First-principles data

At the r2SCAN+U level, Cu5V2O10 (space group P21/c) shows an enthalpy of formation of -1.44 eV atom⁻¹.